DFT results

compound  case  theory  remark  result
pristine W(110)  MoCl5 adsorbed on a full inhibitor layer of 1-hexyne (bound by BuCCH → C6H9* + ½ H2; 5.4 per nm²), 1.48 nm² cell  transition-state theory on rev-vdW-DF2//r²SCAN+rVV10  not checked against measurements; the adsorbed precursor is ionized, so this holds only at about one per cell; with estimated vibrations  Arrhenius activation energy Ea,des for desorption of the intact molecule, T = 400 °C 0.81 eV; log10(k_des/s⁻¹) for molecular desorption at 250 °C 9.1; log10(k_des/s⁻¹) for molecular desorption at 400 °C 10.8; log10(k_des/s⁻¹) for molecular desorption at 550 °C 11.9
OH-terminated amorphous SiO2 (4.1 OH nm⁻²)  Mo(CO)6 adsorbed on a full inhibitor layer of butyltrihydroxysilane (bound by Si(nBu)(OH)3 + H* → SiC4H11O2* + H2O; 2.8 per nm²), less one molecule per cell,, 1.45 nm² cell  transition-state theory on r²SCAN+rVV10  not checked against measurements; one patch of a glass that a learned potential made; the slab has a lower form; with estimated vibrations  Arrhenius activation energy Ea,des for desorption of the intact molecule, T = 250 °C 0.68 eV; log10 of the attempt frequency for molecular desorption in s⁻¹ at 250 °C 16.4; log10(k_des/s⁻¹) for molecular desorption at 150 °C 8.3; log10(k_des/s⁻¹) for molecular desorption at 250 °C 9.9; log10(k_des/s⁻¹) for molecular desorption at 350 °C 10.9
amorphous Si3N4 with 4.3 NH2 and 4.3 NH per nm²  Hf(NO3)4 adsorbed on a full inhibitor layer of acetic acid (bound by AcOH + NH2* → C2H3O2* + NH3; 4.3 per nm²), 1.16 nm² cell  transition-state theory on rev-vdW-DF2//r²SCAN+rVV10  not checked against measurements; one patch of a glass that a learned potential made; the slab has a lower form; with estimated vibrations  Arrhenius activation energy Ea,des for desorption of the intact molecule, T = 250 °C 1.02 eV; log10(k_des/s⁻¹) for molecular desorption at 150 °C 8.4; log10(k_des/s⁻¹) for molecular desorption at 250 °C 10.7; log10(k_des/s⁻¹) for molecular desorption at 350 °C 12.3
pristine Ru(0001)  bis(diethylamino)silane adsorbed, 1.57 nm² cell  transition-state theory on optB88-vdW//r²SCAN+rVV10  not checked against measurements  Arrhenius activation energy Ea,des for desorption of the intact molecule, T = 250 °C 1.41 eV; log10(k_des/s⁻¹) for molecular desorption at 150 °C 2.6; log10(k_des/s⁻¹) for molecular desorption at 250 °C 5.8; log10(k_des/s⁻¹) for molecular desorption at 350 °C 8.0; log10(k_des/s⁻¹) for molecular desorption at 450 °C 9.5
monoclinic HfO2(-111) hydroxylated to 2.3 OH/nm² at terminal sites and 2.3 OH/nm² at bridging sites  MoO2Cl2 adsorbed, 1.31 nm² cell  transition-state theory on HSE06-D3(BJ)//r²SCAN+rVV10  not checked against measurements  Arrhenius activation energy Ea,des for desorption of the intact molecule, T = 250 °C 2.33 eV; log10(k_des/s⁻¹) for molecular desorption at 150 °C -9.3; log10(k_des/s⁻¹) for molecular desorption at 250 °C -4.0; log10(k_des/s⁻¹) for molecular desorption at 350 °C -0.4; log10(k_des/s⁻¹) for molecular desorption at 450 °C 2.2
OH-terminated amorphous Al2O3 (7.2 OH nm⁻²)  MoCl5 adsorbed on a full inhibitor layer of butyltrihydroxysilane (bound by Si(nBu)(OH)3 + OH* → SiC4H11O3* + H2O; 3.6 per nm²), less one molecule per cell,, 1.11 nm² cell  transition-state theory on HSE06-D3(BJ)//r²SCAN+rVV10  not checked against measurements; one patch of a glass that a learned potential made; the reference layer relaxed to a lower form; the slab has a lower form; with estimated vibrations  Arrhenius activation energy Ea,des for desorption of the intact molecule, T = 400 °C 1.39 eV; log10(k_des/s⁻¹) for molecular desorption at 250 °C 3.6; log10(k_des/s⁻¹) for molecular desorption at 400 °C 6.6; log10(k_des/s⁻¹) for molecular desorption at 550 °C 8.5
pristine Mo(110)  pentakis(dimethylamido)tantalum adsorbed, 1.12 nm² cell  transition-state theory on optB88-vdW//r²SCAN+rVV10  not checked against measurements; the adsorbed molecule has a nearly broken bond  Arrhenius activation energy Ea,des for desorption of the intact molecule, T = 250 °C 2.11 eV; log10(k_des/s⁻¹) for molecular desorption at 150 °C -2.8; log10(k_des/s⁻¹) for molecular desorption at 250 °C 2.0; log10(k_des/s⁻¹) for molecular desorption at 350 °C 5.3; log10(k_des/s⁻¹) for molecular desorption at 450 °C 7.6
Cu2O(100) slab with 5.6 bridge-bonded OH per nm² (native Cu oxide model)  bis(ethylcyclopentadienyl)ruthenium adsorbed on a full inhibitor layer of (dimethylamino)trimethylsilane (bound by SiMe3(NMe2) + H* → SiC3H9* + C2H7N; 2.8 per nm²), less one molecule per cell,, 1.43 nm² cell  transition-state theory on r²SCAN+rVV10  not checked against measurements; with estimated vibrations  Arrhenius activation energy Ea,des for desorption of the intact molecule, T = 250 °C 0.76 eV; log10 of the attempt frequency for molecular desorption in s⁻¹ at 250 °C 18.2; log10(k_des/s⁻¹) for molecular desorption at 150 °C 9.2; log10(k_des/s⁻¹) for molecular desorption at 250 °C 11.0; log10(k_des/s⁻¹) for molecular desorption at 350 °C 12.1